Calculations on an O atom (neighbours Ga at 1.82 Å (which has 4 O), Zn at 1.90 Å (4 O), Zn at 2.05 Å (4 O); 2.6 Å from the defect) at interstitial H (charge -1; as H on metal; nearest metals In at 1.8 Å, In at 1.9 Å, Ga at 3.1 Å, Ga at 3.2 Å and Zn at 3.4 Å) in amorphous InGaZnO4 with HSE06 ΔSCF on r2SCAN geometries (remark: not checked against measurements; a learned potential made the glass; usually not the lowest form at this charge; includes a lasting rearrangement of the glass; without the cell's charged background, about 0.2 eV higher per unit of positive charge) yield an E_B(O 1s) − ⟨E_B(O 1s, defect-free film)⟩ of -0.17 eV.